Simulation summary

Formula, Case, Method, Remark, Result
amorphous In-Ga-Zn oxide (In:Ga:Zn = 2:1:3), "O atom (bonded to 2 In, 1 Ga and 1 Zn; 2.85 Å from the defect) at interstitial H (charge -1; as a hydroxyl; nearest metals Zn at 2.5 Å, Zn at 2.5 Å, Zn at 2.6 Å, In at 2.7 Å and In at 2.7 Å)", r²SCAN, "not checked against measurements; a learned potential made the glass; metals trap two of the electrons, and in HSE06 such forms are almost never as stable as charge +1; includes a lasting rearrangement of the glass; without the cell's charged background, about 0.2 eV higher per unit of positive charge; with the core hole its sign may differ", "O 1s BE shift (initial state only) vs. mean O BE of the defect-free film -0.26 eV; initial-state contribution to the O 1s binding energy shift, referenced to the same atom with no defect present 0.00 eV"
an adatom of Au on the Se face on free-standing monolayer MoSSe (Janus 2H), -, r²SCAN+rVV10, -, lowest-energy charge state for a mid-gap Fermi level 0.00 e